Computed values

Formula & Symmetry & System & Theory & Remark & Result \\
\hline
hexagonal lanthanum sesquioxide & P-3m1, no. 164 & Ti replacing La (TiLa), net spin 1 μB at charge 0 and 0 μB at charge -1, in a metastable form at charge 0 & HISS & the spin is unsure; a lower electronic state was found; the host also self-traps holes; such values missed their lab check & vertical emission energy if radiative (hole capture at charge -1) 4.03 eV \\
w-aluminium nitride & - & pair made of a N monovacancy and Si replacing Al (VN–SiAl), net spin 1 μB at charge +3 and 0 μB at charge +2, in a metastable form at charge +3 & DD-r²SCAN & one charge is never the lowest (negative U); the pair isn't bound at some charges; such values missed their lab check & vertical emission energy if radiative (electron capture at charge +3) 4.41 eV; vertical photoionization energy (hole release from charge +3) 2.24 eV \\
zinc blende Si0.5Ge0.5 & - & Cu in an interstitial position (Cu_i), an ordered alloy, net spin 0 μB at charge +1 and 1 μB at charge 0 & hybrid DFT (HSE06) & such energies were too low in their lab check & vertical emission energy if radiative (electron capture at charge +1) 0.17 eV; vertical photoionization energy (electron release from charge 0) 0.20 eV; vertical emission energy if radiative (hole capture at charge 0) 0.90 eV; vertical photoionization energy (hole release from charge +1) 0.92 eV \\
α-quartz silicon(IV) oxide & P3221, no. 154 & pair made of a Si monovacancy and Zr replacing Si (VSi–ZrSi), net spin 0 μB at charge 0 and 1 μB at charge -1 & DFT (r2SCAN) & a lower electronic state was found; such energies were too low in their lab check & vertical emission energy if radiative (electron capture at charge 0) 0.64 eV; vertical photoionization energy (electron release from charge -1) 6.56 eV; vertical photoionization energy (hole release from charge 0) 5.97 eV \\
m-hafnium(IV) oxide & - & pair made of an O monovacancy and Ca replacing Hf (VO–CaHf), on the O site with 3 Hf neighbours at a mean 2.08 Å, net spin 0 μB at charge 0 and 1 μB at charge -1, in a metastable form at charge -1 & DD-r²SCAN & such values missed their lab check & vertical emission energy if radiative (electron capture at charge 0) 0.40 eV; vertical photoionization energy (electron release from charge -1) 3.19 eV \\
3C-SiC & F-43m & Sc on Si's site, net spin 0 μB at charge +1 and 1 μB at charge 0 & hybrid DFT (HSE06) & the spin is unsure; may be a broken-symmetry spin state; such energies were too low in their lab check & vertical emission energy if radiative (electron capture at charge +1) 1.77 eV; vertical photoionization energy (hole release from charge +1) 0.46 eV \\
hexagonal gallium mononitride & - & pair made of a N monovacancy and P replacing N (VN–PN), net spin 1 μB at charge +2 and 0 μB at charge +1 & hybrid DFT (HSE06) & one charge is never the lowest (negative U); such energies were too low in their lab check & vertical emission energy if radiative (electron capture at charge +2) 1.97 eV; vertical photoionization energy (hole release from charge +2) 1.24 eV \\
baddeleyite (zirconium(IV) oxide) & - & Pt replacing Zr (PtZr), net spin 1 μB at charge -1 and 0 μB at charge -2, in a metastable form at charge -2 & hybrid DFT (HSE06) & one charge is never the lowest (negative U); the host also self-traps holes; such energies were too low in their lab check & vertical emission energy if radiative (hole capture at charge -2) 2.54 eV; vertical photoionization energy (hole release from charge -1) 4.94 eV \\
diamond cubic Si & Fd-3m & Pt on Si's site next to interstitial Si, net spin 1 μB at charge +1 and 0 μB at charge 0 & DD-r²SCAN & it has rearranged away from the named sites; such values missed their lab check & vertical emission energy if radiative (electron capture at charge +1) 1.02 eV; vertical photoionization energy (hole release from charge +1) 0.13 eV \\
C & Fd-3m & Na on C's site, net spin 0 μB at charge +1 and 1 μB at charge 0, in a metastable form at charge 0 & DFT (r2SCAN) & the spin is unsure; may be a broken-symmetry spin state; such energies were too low in their lab check & vertical emission energy if radiative (electron capture at charge +1) 3.04 eV; vertical photoionization energy (electron release from charge 0) 3.30 eV; vertical emission energy if radiative (hole capture at charge 0) 1.06 eV; vertical photoionization energy (hole release from charge +1) 1.32 eV \\